Calculated properties

[DFT-PBEsol] rhombohedral BiAlO3 (space group R3c), Fe substituting for Al, 1 in 8: calculated gap between filled and empty levels = 1.017 eV
[DFT-PBEsol] MoGaO3 (space group C2/c) (remark: not the ground state): net moment = 0.6 μB per atom